formula & system & theory & remark & NQCC C_Q for ¹⁷O [MHz] \\
\hline
a-InGaZnO₄ model prepared by cooling at 3 K/ps & O atom (bonded to 2 In and 1 Zn at 1.86 to 2.09 Å), defect-free, melt-quenched sample 1 & LAK on r2SCAN geometries & such values missed their lab check; a learned potential made the glass & 4.75 \\